First-principles data

| Crystal | System | Method | Remark | Mean effective co-ordination number of niobium | Average nearest-neighbor bond length of Nb [Å] | Average q_Bader(Nb) [e] | Mean number of cations bound to NH2 | Mean bond length of NH2 [Å] | Mean Bader charge of NH2 [e] |
|---|---|---|---|---|---|---|---|---|---|
| a free-standing (001) film of 6 cation layers cut from polar orthorhombic (Pca21) HfO2 | polar axis c, 1×2 cell, with 2 × (OH⁻ added on the positive face and H⁺ added on the negative face), doped with 1 Nb for Hf and 1 N for O per 52 Å² cell, dopants in the outermost cation layer at the polarization's negative face | r2SCAN+rVV10 | not checked against measurements | 4.4 | 1.927 | 2.75 | 2 | 2.32 | -0.62 |